Calculated properties

[RPBE on rescaled rev-vdW-DF2 geometries] (100) face of iridium with one tungsten atom incorporated substitutionally in its first atomic layer (remark: the same calculation in rev-vdW-DF2 missed its lab check on pure metals; the real surface reconstructs, unlike this one): E_sub (W replacing Ir, solid W and Ir as references) = -0.21 eV, segregation energy relative to the equivalent site 3.8 Å below the surface (negative if this site is favored) = 0.72 eV
[r²SCAN+rVV10 on rescaled rev-vdW-DF2 geometries] substitutional platinum impurity on a host site 4.5 Å below the stepped (211) face of rhodium (remark: the same calculation in rev-vdW-DF2 missed its lab check on pure metals; the slab may have a lower magnetic state): E_sub (Pt replacing Rh, solid Pt and Rh as references) = -0.07 eV
[RPBE on r²SCAN geometries] substitutional Ga on the Ta site in amorphous Ta4N5, site average (remark: not checked against measurements; a learned potential made the glass): ΔE_sub, reference: bulk Ga, bulk Ta = 1.84 eV
[rev-vdW-DF2] IrAl(110) slab with one Ge atom substituted at the Ir site 0.3 Å below its Al/Ir-terminated surface (remark: this method missed its lab check on pure metals): E_sub (Ge replacing Ir, solid Ge and Ir as references) = 0.85 eV, segregation energy relative to the equivalent site 4.4 Å below the surface (negative if this site is favored) = -2.41 eV
[rev-vdW-DF2] Ga_Ta in Al3Ta(110) (Al-terminated, site depth 1.3 Å), Ga moves off-site on relaxation (remark: this method missed its lab check on pure metals): substitution energy E_sub with GaH3 gas minus 3/2 H2 as the Ga reservoir and solid Ta as the Ta reservoir = -0.11 eV, segregation energy relative to the equivalent site 4.0 Å below the surface (negative if this site is favored) = -0.54 eV
[RPBE on rescaled rev-vdW-DF2 geometries] Ru in place of one Al atom 2.1 Å below the Al/Ni-terminated NiAl(110) surface (remark: the same calculation in rev-vdW-DF2 missed its lab check on pure metals): E_sub (Ru replacing Al, solid Ru and Al as references) = 1.79 eV, segregation energy relative to the equivalent site 4.2 Å below the surface (negative if this site is favored) = -0.17 eV
[r²SCAN+rVV10 on rescaled rev-vdW-DF2 geometries] one sulfur atom incorporated on the titanium sublattice of C54-type TiSi2 at 4.7 Å below the silicon-terminated (111) face, S relaxes to an off-site position, axes chosen so that a < b < c (remark: the same calculation in rev-vdW-DF2 missed its lab check on pure metals; the clean surface is partly reconstructed): formation energy of substitutional S on the Ti site relative to H2S(g) − H2(g) and Ti(s) = 4.17 eV
[r²SCAN+rVV10 on rescaled rev-vdW-DF2 geometries] Ga substituting for one Ru atom at a depth of 4.6 Å in Ru(10-10) (remark: the same calculation in rev-vdW-DF2 missed its lab check on pure metals): substitution energy E_sub with GaH3 gas minus 3/2 H2 as the Ga reservoir and solid Ru as the Ru reservoir = -1.64 eV
[RPBE on rescaled rev-vdW-DF2 geometries] Pd_Al in Al3Sc(111) (Al/Sc-terminated, site depth 4.9 Å) (remark: the same calculation in rev-vdW-DF2 missed its lab check on pure metals): E_sub (Pd replacing Al, solid Pd and Al as references) = -0.92 eV
[BEEF-vdW on rescaled rev-vdW-DF2 geometries] substitutional In at the Ru site 2.2 Å below the Ru/Si-terminated (110) surface of CsCl-type RuSi (remark: the same calculation in rev-vdW-DF2 missed its lab check on pure metals): substitution energy E_sub with InH3 gas minus 3/2 H2 as the In reservoir and solid Ru as the Ru reservoir = 1.57 eV, segregation energy relative to the equivalent site 4.2 Å below the surface (negative if this site is favored) = -0.93 eV
[BEEF-vdW on rescaled rev-vdW-DF2 geometries] Ni substituting for one Cu atom at a depth of 5.4 Å in Cu(100) (remark: the same calculation in rev-vdW-DF2 missed its lab check on pure metals): E_f(Ni_Cu) referenced to solid Cu and FM bulk Ni = -0.02 eV
[r²SCAN+rVV10 on rescaled rev-vdW-DF2 geometries] N in place of one Ru atom 1.3 Å below the Al-terminated RuAl(100) surface, N relaxes off the site (remark: the same calculation in rev-vdW-DF2 missed its lab check on pure metals): substitution energy E_sub with NH3 gas minus 3/2 H2 as the N reservoir and solid Ru as the Ru reservoir = 1.31 eV, segregation energy relative to the equivalent site 4.3 Å below the surface (negative if this site is favored) = -1.84 eV
[r²SCAN+rVV10 on rescaled rev-vdW-DF2 geometries] Si filling a single Ni vacancy 3.8 Å beneath the δ-Ni2Si(100) surface with Ni termination, silicon atom shifts off its nominal site on relaxing, crystal axes b < a < c (remark: the same calculation in rev-vdW-DF2 missed its lab check on pure metals; the clean slab may be magnetic; run without spin, though it may be magnetic; a host atom moved far off its site): substitution energy of Si for Ni relative to solid Si and ferromagnetic bulk Ni = 0.59 eV
[r²SCAN+rVV10 on rescaled rev-vdW-DF2 geometries] CoAl(110) slab with one Ge atom substituted at the Co site 2.1 Å below its Al/Co-terminated surface (remark: the same calculation in rev-vdW-DF2 missed its lab check on pure metals; the slab may have a lower magnetic state; metastable, as a structure with a displaced host atom lies over 1 eV lower): substitution energy of Ge for Co relative to solid Ge and ferromagnetic bulk Co = 1.77 eV, segregation energy relative to the equivalent site 4.1 Å below the surface (negative if this site is favored) = -1.07 eV
[BEEF-vdW on rescaled rev-vdW-DF2 geometries] substitutional S on one Si site 2.5 Å below the Si-terminated (112) surface of tetragonal MoSi2 (remark: the same calculation in rev-vdW-DF2 missed its lab check on pure metals): formation energy of substitutional S on the Si site relative to H2S(g) − H2(g) and Si(s) = 1.05 eV, segregation energy relative to the equivalent site 4.4 Å below the surface (negative if this site is favored) = -0.06 eV
[RPBE on rescaled rev-vdW-DF2 geometries] one Al atom replacing one Si atom 0.4 Å under the Si-terminated (021) face of ZrSi2, axes c < a < b (remark: the same calculation in rev-vdW-DF2 missed its lab check on pure metals): E_sub (Al replacing Si, solid Al and Si as references) = 0.46 eV, segregation energy relative to the equivalent site 5.3 Å below the surface (negative if this site is favored) = 0.18 eV